Computed values

amorphous indium gallium zinc oxide with an atomic ratio of In:Ga:Zn = 1:3:6, O atom (bonded to 1 In and 3 Zn; 3.33 Å from the defect) at an O vacancy (charge 0; the missing O was bonded to 4 Zn; nearest metals Zn at 1.6 Å, Zn at 1.7 Å, Zn at 1.8 Å, Zn at 1.9 Å and Zn at 2.7 Å) by DFT (r2SCAN) (remark: not checked against measurements; a learned potential made the glass; with the core hole its sign may differ) => initial-state O 1s binding-energy shift (relative to its element's mean in the defect-free film) 0.23 eV, initial-state O 1s binding-energy shift (relative to the same atom without the defect) -0.01 eV
gas-phase reaction InCl2(NEt2) → InCl(NEt2) + Cl by ωB97M-V//PBE0-D3(BJ) (remark: not checked against measurements) => bond dissociation enthalpy at 298 K 365.7 kJ/mol, Gibbs energy of reaction at 298 K and 1 bar 322 kJ/mol, Gibbs energy of reaction at 500 K and 1 bar 293 kJ/mol, Gibbs energy of reaction at 700 K and 1 bar 263 kJ/mol
gas-phase reaction Si(NMe2)3(NiPr2) → Si(NHiPr)(NMe2)3 + propene by transition-state theory on r²SCAN-D4//PBE0-D3(BJ) (remark: not checked against measurements) => log10 of the high-pressure rate constant in s⁻¹ (200 °C) -18.2, log10 of the high-pressure rate constant in s⁻¹ (300 °C) -12.8, log10 of the high-pressure rate constant in s⁻¹ (400 °C) -8.9
a-InGaZnO4 at a low density of 5.24 g/cm³, Zn atom (bonded to 4 O; 2.52 Å from the defect) at interstitial H (charge +1; as a hydroxyl; nearest metals Zn at 2.5 Å, Zn at 2.5 Å, In at 2.8 Å, In at 2.8 Å and Ga at 2.9 Å) by LAK on r²SCAN geometries (remark: such values missed their lab check; a learned potential made the glass; includes a lasting rearrangement of the glass) => quadrupole coupling C_Q of ⁶⁷Zn 29.1 MHz
Zr-substituted anatase TiO2 (1 Zr on Ti sites per 8 formula units), (001) epilayer, biaxial strain 0%, SG P-42m, parent anatase axes, a ≤ b by PBEsol on r²SCAN+rVV10 geometries (remark: not checked against measurements) => mean Born effective charge of O along a -3.21 e, mean Born effective charge of O along b -3.21 e, mean Born effective charge of O along c -2.80 e
beta-Ga2O3 (No. 12), Zr on the Ga site, at the 4i position with 6 O nearest neighbours, average bond length 2.00 Å, under the growth conditions giving the lowest formation energy, Δμ(Zr) = -4.51 eV, Δμ(Ga) = -0.17 eV vs. the elemental references by r²SCAN with HSE06 band edges (remark: not checked against measurements) => formation energy with Fermi level at valence band top (charge +1) -2.56 eV, formation energy with Fermi level in mid gap -0.46 eV
short-circuited W(111)/wurtzite AlN(0001)/W(111) capacitor, 8 cation layers thick, bcc W strained to match the film, abrupt interfaces, single domain by TASK on r²SCAN+rVV10 geometries (remark: the same calculation in HSE06 missed its lab check) => electron barrier (interface that the polarization points away from) 3.60 eV, electron barrier (interface that the polarization points toward) 3.31 eV, hole barrier (interface that the polarization points away from) 2.40 eV, hole barrier (interface that the polarization points toward) 2.69 eV
CH on S's site in free-standing monolayer 2H-WS2 by hybrid DFT (HSE06) (remark: a lower bound, as the guest's own compounds aren't counted; not checked against measurements) => formation energy when neutral (W-rich, with C from graphite and H from H2 gas) 1.34 eV, formation energy when neutral (S-rich, with C from graphite and H from H2 gas) 2.71 eV
amorphous indium gallium zinc oxide with an atomic ratio of In:Ga:Zn = 2:2:1, O atom (bonded to 1 In and 2 Ga at 1.85 to 2.18 Å), defect-free, melt-quenched sample 3 by DFT (r2SCAN) (remark: such values missed their lab check; a learned potential made the glass) => quadrupole coupling C_Q of ¹⁷O 4.28 MHz, field-gradient asymmetry η 0.69
InN (P63mc), interstitial Na at the I1 stacking fault on (0001), charge +1 by DFT (r2SCAN) (remark: not checked against measurements) => segregation energy (on the lowest site in the fault, negative if bound, from the side of the polar fault on which the guest's energy is lower) 0.288 eV, segregation energy (on the lowest site near the fault, negative if bound, from the side of the polar fault on which the guest's energy is lower) -0.002 eV
OH- and H-passivated Ge(100)-2×1 (one of each per dimer, OH lining one side of the row and H the other), C atom (in C3H9Si; bonded to 3 H and Si; one of 3 alike) of reacted SiMe3Cl (split into C3H9Si (on O) and Cl (with no bond to the surface)), areal coverage of 0.78 per square nanometer by r²SCAN+rVV10 (remark: other products may be lower) => bond length C-H 1.09 Å, bond length C-Si 1.85 Å, height above the adsorbate-free surface's top heavy atom 2.8 Å
the gas-phase reaction HfI2 → HfI + I by a collision-limit estimate on ωB97M-V//PBE0-D3(BJ) (remark: not checked against measurements; spin-contaminated; spin-orbit coupling is treated only roughly) => log10 of an upper bound on the high-pressure rate constant in s⁻¹ (200 °C) -23.5, log10 of an upper bound on the high-pressure rate constant in s⁻¹ (300 °C) -16.5, log10 of an upper bound on the high-pressure rate constant in s⁻¹ (400 °C) -11.5
H_i defect in amorphous In-Ga oxide, cation ratio In:Ga = 3:1, 180-atom cell, configuration 5 by DD-PBE0 (remark: a learned potential made the glass; not checked against measurements) => transition level below conduction band (+1/-1, between each charge's most stable site, counting only the hydride at -1) -0.95 eV, transition level below conduction band (+1/-1, between each charge's most stable site) -0.52 eV
the bcc W(110) / FeB-type TiSi(010) junction, listed from the bottom up, matched at 9:2 surface cells, strained by up to 2.5%, each crystal's close-packed rows turned from the last one's by 4° by r²SCAN + Landauer transport (remark: this method missed its lab check on sharp joins of pure metals; an idealized interface; it has moments that may be an artifact) => specific resistance 5.41 fΩ m², mean electron reflection probability (incident from the lower W) 84.3 %, mean electron reflection probability (incident from the upper TiSi) 51.5 %, Landauer conductance per area 0.1255 ×10¹⁵ S/m²
gaseous GeOF, name: fluorooxogermanium by binary-encounter-Bethe (BEB) theory on Hartree-Fock orbitals with an ωB97M-V threshold (remark: not checked against measurements; its ionization threshold is unsure) => total electron-impact ionization cross section at 100 eV 4.85 Å², total electron-impact ionization cross section at 200 eV 4.16 Å², total electron-impact ionization cross section at 500 eV 2.61 Å², total electron-impact ionization cross section at 1000 eV 1.62 Å²
N-adsorbed Mo(100) (θ = 7.6 N/nm², initially adsorbate-free surface), reaction N(g) → N(surface), cell area 0.79 nm² by r²SCAN+rVV10 (remark: this method missed its lab check; r2SCAN+rVV10's magnetism here may be an artefact) => mean reaction energy (from zero up to this coverage) -7.01 eV
the reaction CH2C(CH2)OH* → CH2C(CH2)O* + H* on Cu(111) by harmonic transition-state theory on r²SCAN+rVV10//rev-vdW-DF2 (remark: the same calculation in rev-vdW-DF2 missed its lab check on barriers) => log10 of the forward rate constant in s⁻¹ (200 °C) 5.2, log10 of the forward rate constant in s⁻¹ (300 °C) 6.5, log10 of the forward rate constant in s⁻¹ (400 °C) 7.4, log10 of the backward rate constant in s⁻¹ (300 °C, per site at unit coverages) 4.3
N_O in amorphous In-Zn oxide (In:Zn = 1:5), at an O site with original bond lengths of 1.90, 1.91 and 1.92 Å (Zn–O) and 2.30 Å (In–O) by HSE06 (relaxed in HSE06) (remark: a learned potential made the glass; not checked against measurements, and a related check on crystals missed; the RPA puts such levels lower in energy; one site in one model; may include the glass's own relaxation) => transition level below conduction band (+1/-1) 0.89 eV
Ru(0001) (clean surface), C atom (bonded to 3 H and C; one of 3 alike) of intact adsorbed (2,4-dimethylpentadienyl)(ethylcyclopentadienyl)ruthenium, areal coverage of 0.99 per square nanometer by r²SCAN ΔSCF on r²SCAN+rVV10 geometries (remark: its lab check passed, but had no case like this; partly dissociated, with a bond stretched by over 18%) => core-level C 1s binding energy (from the Fermi level, calibrated to one measured line) 285.04 eV
O vacancy near the interface between amorphous HfO2 and monolayer WSe2, HfO2 on top, 4.2 Å from interface 2 in a-HfO2, coordinated by 3 Hf by r²SCAN+rVV10 (remark: one site in one model; one charge is only metastable; a nearby site is lower; a lower state of another sort isn't counted; a lower structure may be missing; the same calculation in HSE06 missed its lab check) => transition level above valence band of monolayer WSe2 (+2/+1) 1.71 eV
periclase (MgO), Bi on the Mg site by DD-RSH-CAM (remark: a charge may not be stable) => zero phonon line (electron capture at charge +2) 5.44 eV, relaxation energy (electron capture at charge +2) 1.34 eV, mean phonon energy (electron capture at charge +2) 88 meV, lower bound on the Huang Rhys factor (electron capture at charge +2) 15.2, classical barrier to nonradiative capture (electron capture at charge +2) 3.14 eV, emission peak if radiative (electron capture at charge +2) 4.10 eV
Langmuir–Hinshelwood reaction between Al(N(CH3)2)2* and IrCl(CO)3* yielding Al(N(CH3)2)2Cl* and Ir(CO)3* on the Al/Ir-terminated IrAl(110) slab by harmonic transition-state theory on RPBE//rev-vdW-DF2 (remark: a lower path, on which other bonds change too, may exist; only an estimate, as no saddle converged) => log10 of the forward rate constant in s⁻¹ (200 °C, per site at unit coverages) 10.2, log10 of the forward rate constant in s⁻¹ (300 °C, per site at unit coverages) 10.9, log10 of the forward rate constant in s⁻¹ (400 °C, per site at unit coverages) 11.3, log10 of the backward rate constant in s⁻¹ (300 °C, per site at unit coverages) 1.6
amorphous In-Ga-Zn oxide (In:Ga:Zn = 1:3:2), O atom (of a hydroxyl; neighbours Ga at 1.84 Å (which has 4 O), In at 2.17 Å (6 O); H at 0.997 Å; 1.0 Å from the defect) at interstitial H (charge +1; as a hydroxyl; nearest metals Zn at 2.4 Å, Ga at 2.4 Å, In at 2.7 Å, Zn at 3.1 Å and In at 3.1 Å) by LAK ΔSCF on r²SCAN geometries (remark: a learned potential made the glass; without the cell's charged background, about 0.2 eV higher per unit of positive charge) => core-level O 1s binding-energy shift (relative to its element's mean in the defect-free film) 1.30 eV
N diffusion into the Ir(111) surface, adsorbed nitrogen at 5.2 atoms per nm² (3 per cell), only the most loosely bound atom leaving the adlayer, from its most favorable surface site to its most favorable site at most 2.15 Å below the surface by RPBE on rescaled rev-vdW-DF2 geometries (remark: not checked against measurements; metastable, as a structure with two adatoms bonded lies lower) => overall barrier (without zero-point energy) 2.27 eV
a free-standing (-101) film of 8 cation layers cut from monoclinic (P21/c) Hf0.5Zr0.5O2, Hf and Zr in alternate planes, 2×1 cell, bare by one-shot HSE06 on r²SCAN+rVV10 orbitals and geometries (remark: not checked against measurements) => surface energy (mean of both faces) 1.41 J/m2, energy relative to the bulk monoclinic (P21/c) phase 386.3 meV per cation
bare W(110), reaction MoO2Cl2 → MoO2Cl* + Cl* at a full inhibitor layer of acetic acid (bound by AcOH → C2H3O2* + ½ H2; 7.4 per nm²), 1.48 nm² cell, gas at 10 Pa by transition-state theory on rev-vdW-DF2//r²SCAN+rVV10 (remark: not checked against measurements; from a constrained structure, not a true saddle; the adsorbed precursor is ionized, so this holds only at about one per cell; the inhibitors move aside, over an unknown barrier; the product can fall back, so it assumes a further step that takes 1 s; with estimated vibrations) => log10 of the net rate per site in s⁻¹, ignoring competing reactions (250 °C) -21.0, log10 of the net rate per site in s⁻¹, ignoring competing reactions (400 °C) -19.5, log10 of the net rate per site in s⁻¹, ignoring competing reactions (550 °C) -18.5
the gas-phase dissociation NiPr2 → CH3CHNCH(CH3)2 + CH3, parent molecule: diisopropylaminyl radical by B2GP-PLYP-D3(BJ)//ωB97X-D3(BJ) (remark: not checked against measurements) => bond dissociation energy at 0 K 0.69 eV
gas-phase reaction SnH2(NMe3) → SnH2 + NMe3 by CCSD(T)//PBE0-D3(BJ) (remark: not checked against measurements) => bond dissociation enthalpy at 298 K 105.7 kJ/mol
gaseous CBr3, name: tribromomethyl radical by binary-encounter-Bethe (BEB) theory on Hartree-Fock orbitals with an ωB97M-V threshold (remark: not checked against measurements) => peak total electron-impact ionization cross section 13.2 Å², electron energy at the peak of the ionization cross section 64 eV
lone iridium atom on a free-standing one-layer 1H-MoTe2 membrane with one vacant Te column (two Te atoms missing) by HSE06+rVV10 on r²SCAN+rVV10 geometries (remark: not checked against measurements; leaving the opening costs more) => barrier to pass through the sheet from where it lands 0.12 eV
amorphous indium gallium zinc oxide with an atomic ratio of In:Ga:Zn = 10:1:1, O atom (bonded to 3 In at 2.09 to 2.10 Å), defect-free, melt-quenched sample 2 by HSE06 on r²SCAN geometries (remark: such values missed their lab check; a learned potential made the glass) => quadrupole coupling C_Q of ¹⁷O 4.30 MHz
bare W(110) versus amorphous Si3N4 with 4.3 NH2 and 4.3 NH per nm², initial uptake of Mo(CO)6 after the inhibitor thiophene (100 Pa; a layer with a one-molecule gap in each cell wherever it stays), precursor at 10 Pa by transition-state theory on optB88-vdW//r²SCAN+rVV10 (no better than guessing on published processes) (remark: r2SCAN+rVV10 missed its lab check on sticking probabilities; first steps on ideal surfaces, not a film's selectivity; one patch of a glass that a learned potential made; the slab has a lower form; this approach missed its lab check on selectivity; uptake on W(110) may be too high) => log10 of the uptake rate on W(110) over that on Si3N4 (150 °C) 10.4, log10 of the uptake rate on W(110) over that on Si3N4 (250 °C) 9.2, log10 of the uptake rate on W(110) over that on Si3N4 (350 °C) 8.4